Calculated properties

1. HfRuNiAl in #216: mBEEF energy of formation -0.8 eV per atom
2. LaNiCu2 in R3m: DFT-HSE06 energy of formation -0.2 eV per atom